compound; space group; case; method; result
KHfS2F; P21/m; interstitial S, in the growth that favours it most; r2SCAN with HSE06 band edges; "formation energy with Fermi level at valence band top (charge +4) 0.65 eV; formation energy with Fermi level at valence band top (charge +3) 0.25 eV; formation energy with Fermi level at valence band top (charge +1) 0.65 eV; formation energy with Fermi level at valence band top (charge 0) 0.77 eV"
monoclinic Ni₂Ru; C2/m, no. 12; -; r2SCAN with spin–orbit coupling; "magnetic anisotropy constant 0.14 MJ/m³; magnetic anisotropy energy 0.016 meV per magnetic atom; magnetic anisotropy field 0.81 T; magnetic hardness parameter 0.95"
monoclinic RbInP₂O₇; P2₁/c, no. 14; at T = 300 K; r2SCAN; frequency below which heat is carried in 100 nm grains (90%) 267 cm-1
monoclinic Y₄AuTeS₂; P2/m, no. 10; -; r2SCAN; "field gradient Vzz (Au) -31.2 ×10²¹ V/m²; field gradient's asymmetry (Au) 0.15; quadrupole coupling size (Au) 412 MHz; highest NQR line (Au) 207 MHz"